Calculated properties

| formula | system | method | remark | result |
|---|---|---|---|---|
| outward F diffusion at Mo(100) | most weakly bound atom of a 10.1 atoms/nm² F adlayer (8 per cell), the rest remaining adsorbed, from its most stable site at a depth of 2.15–4.3 Å to its most stable subsurface site within 2.15 Å of the surface | BEEF-vdW on rescaled rev-vdW-DF2 geometries | not checked against measurements; not the effective barrier, as the route passes a lower minimum that would trap the atom | energy of the saddle point relative to the starting site, without zero-point energy 0.04 eV |
| porous organosilicate glass (SiCOH) with a CH3:Si ratio of 2:3 (Si27C18O45H54 model) | reaction Si-O + H2S → Si-SH + H-O of one molecule with one Si-O bond, for one reaction site picked to give a low-energy product, where O joining 2 Si at 151° is displaced from Si bonded to 3 O and 1 C, breaking a 1.63 Å bond | rev-vdW-DF2 on r2SCAN+rVV10 geometries | the same calculation in r2SCAN+rVV10 missed its lab check on reaction energies; the glass is a bond-switching model | reaction energy relative to the gas-phase molecule and the pristine glass (negative = exothermic) 0.11 eV |
| layered hexagonal (held flat) GaN with Zn on 16.7% of the cation sites and Hf on 16.7% of the cation sites | clamped to the wurtzite phase's (0001) plane at 0% biaxial strain, one quasi-random Ga32Zn8Hf8N48 cell | HSE06 on r2SCAN+rVV10 geometries | not checked against measurements | energy relative to the wz film 381.4 meV per formula unit |
| Mo/Co(0001) (single Mo adatom, 0.25 ML I) | - | r2SCAN+rVV10 | this method missed its lab check on metal adatoms; the adatom is metastable, as it's lower once it enters or rearranges the surface; functionals disagree on its spin; the added element's arrangement is assumed | energy change on adsorbing an isolated atom on the surface (negative if bound) -3.718 eV |